Computed values

| Crystal | Symmetry | System | experiment | Theory | EA [eV] |
|---|---|---|---|---|---|
| ordered Cd₀.₅Hg₀.₅S(100) surface | Pmn2₁ | 12.7 Å film | - | revTPSS | 4.48 |
| theta-aluminum(III) oxide(100) surface | C2/m | 5.8 Å film | Al2O3 (phase not stated): electron affinity = 1.92 eV | RPBE | 2.63 |
| Pt2SSe3 | P2/m | sheet, 1 layer | - | PBE+D3(BJ) | 4.53 |
| 2H-SiC | P63mc | (10-10) surface, 5.3 Å film, hydrogen-capped | - | DFT (PBE) | 1.69 |
| Hg | Im-3m | (001) surface, 9.4 Å film | - | DFT (PBE) | 4.20 |
| LiBeAs | P4/nmm | (100) surface, 7.5 Å film | - | r2SCAN+D3(BJ) | 2.66 |
| ordered GeS₀.₄Te₀.₆(010) surface | Cm | 4.0 Å film | - | HSE06@PBE | 3.31 |
| BiSb₃Se₂Te₄ | Pm | 2D sheet, 2 layers | - | PBE+rVV10L | 4.48 |
| SnPtS4 | P2/m | sheet, 2 layers | - | vdW-DF-cx | 4.97 |
| Na₄ZrCO₆(100) surface | C2 | 4.7 Å film | - | HSE06@PBE | 1.48 |
| germanium disulphide (GeS₂) | P4₂/nmc | 2D sheet, 3 layers | - | r2SCAN+D3(BJ) | 4.28 |
| ordered In₀.₄Ga₀.₄Al₀.₂P(010) surface | Imm2 | 6.0 Å film | - | HSE06 hybrid DFT | 4.78 |
| hafnon (hafnium(IV) silicate) | - | (110) surface plane, 7.0 Å film | - | HSE06@PBE | 3.04 |
| Sn₃CGe₂(112̄0) surface | P3m1 | 8.1 Å film | - | DFT (PBEsol) | 4.27 |
| tetragonal germanium(IV) oxide(100) surface | - | 9.0 Å film | - | HSE06@PBE | 6.17 |
| Mg₆S₃Te₂Se(101̄0) surface | P31m | 12.8 Å film | - | DFT-LDA | 3.93 |